Simulation summary

LiCaLuF6 (space group P3), +0.8% uniaxial strain along [1-100] / DFT-HSE06 / calculated E_g^dir 10.24 eV
CuGa4AlTe8 (space group P-42m), under uniaxial strain of -3% in the [001] direction / DFT-HSE06 / calculated E_g^dir 1.065 eV / median photon energy of the optical transitions 4.703 eV
Rb2KAu3Bi2 (space group R-3m) / r2SCAN+D3(BJ) / calculated E_g^dir 1.441 eV
Na5CuO2Te (space group P4/mmm) / DD-PBE0 / calculated E_g^dir 3.509 eV
Bi4Se7S (space group Cm) / HSE06+D3(BJ) / calculated E_g^dir 1.363 eV
stannic sulfide, nanosheet, -2.4% in-plane biaxial strain / GLLB-SC / calculated E_g^dir 3.094 eV
Bi2Ge3O9 (space group P63/m), -3.6% equibiaxial strain in (11-20), other strain components zero / r2SCAN0 / calculated E_g^dir 5.493 eV
thoreaulite (Ta2SnO6), under 20 GPa / DFT-HSE06 / calculated E_g^dir 2.295 eV / orientationally averaged effective hole mass (harmonic average) 0.614 m_0